| crystal | symmetry | case | theory | remark | result |
|---|---|---|---|---|---|
| gaseous YF3 | - | name: yttrium trifluoride | ωB97M-V//ωB97X-D3(BJ) | not checked against measurements | first vertical ionization energy 13.46 eV; EA (vertical) 0.68 eV; AEA 0.90 eV; vertical electron detachment energy of the anion 1.15 eV |
| thermal ALD of Rh on Rh(111) using Rh(CH2CHCH2)(CO)2 and CH3OH | - | doses: 10 Pa for 2 s then 100 Pa for 10 s, with 5 s purges | a mean-field microkinetic model on optB88-vdW//rev-vdW-DF2 (worse than guessing on published processes) | this model missed its lab check; the model has no sink for the precursor's carbon, so any that stays limits growth; unlimited, CVD-like growth from an endless supply of gas, with solid C favoured | net per-cycle Rh growth at 200 °C 0.18 atoms/nm²; net per-cycle Rh growth at 300 °C 69 atoms/nm²; net per-cycle Rh growth at 400 °C 3100 atoms/nm² |
| amorphous SiO2 with 4.1 OH/nm² | - | band of the bend of CH bonded to two C and Hf (the 5th highest in wavenumber of 5 such; 3 modes per cell) at the reacting site before the step O-H* + O-Hf(C5H5)(NMe2)2* → (O)2Hf(C5H5)(NMe2)* + HNMe2 (earlier: HfCp(NMe2)3 binds at O-H and loses NMe2 as HNMe2), simulation cell of 1.5 nm² | rev-vdW-DF2 | such values missed their lab check in r2SCAN+rVV10; one small patch, and a learned potential made the glass | intensity-weighted mean harmonic frequency 796 1/cm |
| hexagonal GaN | - | vacancy–hydrogen defect pair (V_Ga–H_i), charge 0, spin 1, about Cs symmetry, nucleus: Ga with 4 N at 1.93 to 1.95 Å, 1.93 Å from the atom with the most spin, mean of 2 alike, the higher in isotropic coupling's size of 2 such | r2SCAN on HSE06 geometries | the isotropic part lacks core polarization; in a test radical the isotropic part was over 25% off the all-electron value | isotropic hf interaction constant a of ⁶⁹Ga -51.4 MHz; dipolar hyperfine coupling T(⁶⁹Ga) (A∥ = A_iso + 2T) -0.34 MHz |
| slab of Si0.5Ge0.5(100)-(2×1) with each dimer atom's dangling bond saturated by one Cl and a further 19.6 O atoms adsorbed per nm² | - | removal of one surface atom as SiO(g), cell area 1.23 nm² | rev-vdW-DF2//r2SCAN+rVV10 | not checked against measurements; a rebuilt layer, which a real surface needn't reach; an upper bound; one random arrangement of the alloy | minimum removal energy over the sites sampled, any ligands coming from the surface 5.78 eV |
| missing Si atom close to the SiO2/Si(110) heterointerface | - | 6.7 Å into Si from interface 1, 4-fold Si-coordinated site | HISS | one site in one model; a nearby site is lower; a lower state of another sort isn't counted; the same calculation in HSE06 missed its lab check | defect effective U parameter centered on charge state +1 0.66 eV; defect effective U parameter centered on charge state -1 0.52 eV |
| the gas-phase dissociative ionization e⁻ + Ir(hfac)(CO) → Ir(CO)⁺ + hfac + 2 e⁻ | - | hfac: hexafluoroacetylacetonato | r2SCAN-D4//ωB97X-D3(BJ) | not checked against measurements | 0 K thermochemical threshold energy 12.63 eV |
| reactant-side complex in the vapor-phase HfCl4 + Si(O)(OSiH3)2 reaction producing Hf(OSiCl(OSiH3)2)Cl3 | - | singlet; second reactant: a molecular model of a silanone, which is an Si=O; surface modeled: silica | ωB97M-V//ωB97X-D3(BJ) | not checked against measurements | ΔH_298 with respect to the isolated reactants -98.1 kJ/mol |
| Cu | Fm-3m | H migration by the interstitial mechanism, path: the lowest for long-range travel | DFT-PBEsol | - | E_m 0.40 eV |
| bare (110) face of molybdenum | - | reaction MoO2Cl2 → MoO2Cl* + Cl* at a full inhibitor layer of ethanol (bound by EtOH → C2H5O* + ½ H2; 5.9 per nm²), supercell area of 1.54 nm² | r2SCAN+rVV10 | not checked against measurements; the inhibitors move aside, over an unknown barrier | reaction energy to the adsorbed products, relative to the separated reactants -3.38 eV |
| H_i near the Si3N4/GaN interfaces (polar faces of GaN) | - | 5.4 Å into the GaN from interface 2, the N face, (000-1), of GaN against Si3N4, bonded to 1 Ga + 1 N at charge +1, bonded to 3 Ga at charge -1 | DFT-HSE06 | one site in one model; the H stays a proton, with its electrons on the stack's own atoms | net spin magnetic moment in charge state 0 1 μ_B; nearest-neighbour distance of the H atom (H–N), q = 0 1.044 angstrom; IAO charge of the H atom, charge state 0 0.20 e; largest atomic Hirshfeld spin population, on Ga, charge state 0 0.28 μ_B |
| amorphous oxide with a metal composition of In:Ga:Zn = 1:3:2 | - | Ga atom (bonded to 4 O; 2.37 Å from the defect) at an O vacancy holding one H (charge -1; as H on metal; the missing O was bonded to 1 In, 1 Ga and 2 Zn; nearest metals Zn at 1.4 Å, Ga at 1.6 Å, Zn at 2.3 Å, In at 2.4 Å and Ga at 3.4 Å) | LAK on r2SCAN geometries | such values missed their lab check; a learned potential made the glass; it may ionize in a larger cell; metals trap two of the electrons, and in HSE06 such forms are almost never as stable as charge +1 | NQCC C_Q for Ga-71 -25.5 MHz |
| anion dissociation (IrH(CO)⁻ → Ir(CO)⁻ + H, gas phase) | - | - | ωB97M-V//ωB97X-D3(BJ) | not checked against measurements; unsure, as CCSD(T) disagrees; includes a large, rough spin-orbit shift | energy of dissociation at 0 K 3.84 eV |
| two-atom system of uncharged Ba and Os in free space | - | lowest-lying state found, measured from the free-atom dissociation limit | scalar-relativistic r2SCAN | not checked against measurements | potential energy of interaction with the atoms 0.9 Å apart 518.8 eV; potential energy of interaction with the atoms 1 Å apart 323.9 eV; potential energy of interaction with the atoms 1.1 Å apart 202.4 eV |
| A-type La2O3 | - | nitrogen–vacancy defect pair (NO–VLa), global-minimum configuration found for each charge state | DD-r2SCAN | not checked against measurements | P_min (q = +2, E_F at VBM), lowest principal value of the elastic dipole tensor P_ij (P > 0 for expansion) 0.4 eV; elastic dipole P_mid (intermediate eigenvalue, positive for outward expansion of the crystal), charge +2, E_F = VBM 1.1 eV; maximum eigenvalue of the elastic dipole tensor P_ij for q = +2 and E_F = E_VBM (positive = expansive) 7.9 eV |
| the reaction Ti(NH2)F* → TiF* + NH2* on N/Ti-terminated TiN(100) | - | - | RPBE//rev-vdW-DF2 | this method puts whole depositions too far uphill | surface reaction energy ΔE, each adsorbate in its own cell 1.61 eV |
| amorphous gallium zinc oxide with an atomic Ga:Zn ratio of 5:1 | - | Zn atom (bonded to 5 O; 2.43 Å from the defect) at interstitial H (charge +1; as a hydroxyl; nearest metals Ga at 2.4 Å, Zn at 2.4 Å, Ga at 2.6 Å, Ga at 3.1 Å and Ga at 3.2 Å) | LAK on r2SCAN geometries | such values missed their lab check; a learned potential made the glass | ⁶⁷Zn quadrupolar coupling constant C_Q 15.6 MHz |
| amorphous indium zinc oxide with an atomic In:Zn ratio of 1:1 | - | Zn atom (bonded to 4 O; 2.74 Å from the defect) at an O vacancy (charge 0; the missing O was bonded to 1 In and 3 Zn; nearest metals Zn at 1.5 Å, Zn at 1.7 Å, Zn at 1.7 Å, Zn at 2.7 Å and In at 3.0 Å) | HSE06 on r2SCAN geometries | such values missed their lab check; a learned potential made the glass; it may ionize in a larger cell; includes a lasting rearrangement of the glass; the sign means little, as η is near 1 | ⁶⁷Zn quadrupolar coupling constant C_Q -19.3 MHz |
| TiAl | P4/mmm | C migration by the interstitial mechanism, in the slowest direction, along [001] | r2SCAN + harmonic transition-state theory | not checked against measurements; run without spin, though r2SCAN would give the crystal moments; reaching this path from the most stable site may cost more | log10 of the diffusion coefficient in m²/s at 100 °C -41.3; log10 of the diffusion coefficient in m²/s at 400 °C -25.2; log10 of the diffusion coefficient in m²/s at 800 °C -17.7; activation energy for diffusion from the Arrhenius slope at 400 °C 2.69 eV; base-10 logarithm of the Arrhenius prefactor for diffusion in m²/s at 400 °C -5.1 |
| cubic AlRu | Pm-3m | random distribution of ruthenium vacancies, Ru-site fraction 24%, overall site fraction 11.8/100, no phonons, direction-averaged | PBEsol + Kubo-Greenwood | not checked against measurements | residual (zero-temperature) resistivity 74.6 μΩ cm; ρ_res/c (c = defect concentration) 6.3 μΩ cm per % of sites |
| wurtzite-type Al0.75Sc0.25N with yttrium substituted on 4.17% of the cation sites | - | zero pressure, one Al34Sc12Y2N48 SQS | r2SCAN+rVV10 | - | density ρ 3.474 g/cm^3; effective IR-active phonon frequency for E ⊥ c 609 1/cm; effective polar phonon frequency parallel to c 499 1/cm |
| monoclinic HfO2 | - | phosphorus substitutional on oxygen (PO), O site in a shell of 3 Hf, mean radius 2.08 Å, charge states +3 and +2 with net moments of 0 μB and 1 μB respectively, the +3 state being metastable | DFT-HSE06 | it has rearranged away from the named sites; one charge is never the lowest (negative U) | generalised configuration coordinate offset ΔQ between the +3 and +2 charge states 5.39 amu^½ Å; maximum atomic displacement between charge states +3 and +2 0.63 angstrom |
| Cl substituting for Si at the (011) twin boundary in C54 TiSi2 | - | most stable site, one solute atom per 1.13 nm², with a the shortest axis and c the longest | DFT-r2SCAN | - | nearest Ti neighbor distance of the Cl solute 2.49 angstrom; nearest Si neighbor distance of the Cl solute 2.84 angstrom; Bader charge on the Cl solute atom -0.81 e; Voronoi polyhedral volume of the Cl solute atom 16.1 Å³ |
| gas-phase EI fragmentation pathway Ti(SiCl3)Cl3 + e⁻ → [TiCl3]⁺ + SiCl3 + 2e⁻ | - | - | ωB97M-V//ωB97X-D3(BJ) | not checked against measurements | 0 K thermochemical threshold energy 10.83 eV |
| vapor-phase ligand metathesis of NbCl5 with AlH3 giving NbHCl4 and AlH2Cl | - | - | CCSD(T)//ωB97X-D3(BJ) | not checked against measurements; its basis overbinds saddles with such heavy atoms, so the barrier is probably too low | enthalpy change at 298 K from the separated reactants to the singlet activated complex of step 2 of 2 -103.6 kJ/mol |
| Al3Ir | P63/mmc | randomly placed Ir vacancies, 6.2 per 100 lattice sites, or 25% of the Ir sites | DFT-PBEsol | the perfect host distorts too; many defects may have changed form on relaxing | typical spacing from one iridium atom to the closest other iridium atom 4.13 angstrom; typical separation of Ir from its nearest Al neighbour 2.47 angstrom; typical spacing from one aluminum atom to the closest other aluminum atom 2.65 angstrom |
| wurtzite AlN | P63mc | aluminum monovacancy (VAl), charge -3, atom: N with 3 Al at 1.78 to 1.80 Å, 2.1 Å from the defect | DFT-r2SCAN | - | ground-state Bader charge of N -2.32 e; shift in the QTAIM atomic charge of N from its value in the defect-free crystal 0.08 e |
| free-standing (001)-oriented anatase TiO2 film (I41/amd, 6 cation layers thick) | - | equilibrium in-plane lattice, per-area values based on the as-cut area, adsorbate-free | HSE06 on r2SCAN+rVV10 geometries | this method missed its lab check; the k-mesh can miss a band edge | IP (bulk VBM, average of both sides) 8.18 eV |
| reaction Pt(CH3)2(cod)(g) + 1/3 Si3H8(g) → PtSi(s) + 5 C2H2(g) + 16/3 H2(g) | - | cod: 1,5-cyclooctadiene | ωB97M-V with measured sublimation enthalpies and rev-vdW-DF2's formation energy of the solid | this method missed its lab check | enthalpy of reaction at 298 K 9.11 eV |
| gas-phase dissociation Zr(MeCp)2Me → Zr(MeCp)2 + CH3 | - | - | B2GP-PLYP-D3(BJ)//ωB97X-D3(BJ) | not checked against measurements | BDE at 0 K 3.00 eV |
| the gas-phase abstraction GeCl2 + SiH3 → GeCl + SiH3Cl | - | - | ωB97X-D3(BJ) | - | reacting Ge-Cl bond length in reactant 1 2.17 angstrom; Mayer bond index for the Ge-Cl bond that reacts in the first reactant 1.10; Ge partial charge in the first reactant (Hirshfeld scheme) 0.37 e |
| gaseous SiMe(NCO) | - | name: (isocyanato)(methyl)silicon | binary-encounter-Bethe (BEB) theory on Hartree-Fock orbitals with an ωB97M-V threshold | not checked against measurements | electron-impact ionisation rate coefficient for Maxwellian electrons at kT = 2 eV 3.9e-16 m³/s; electron-impact ionisation rate coefficient for Maxwellian electrons at kT = 3 eV 2.5e-15 m³/s; electron-impact ionisation rate coefficient for Maxwellian electrons at kT = 5 eV 1.4e-14 m³/s; electron-impact ionisation rate coefficient for Maxwellian electrons at kT = 10 eV 7.1e-14 m³/s |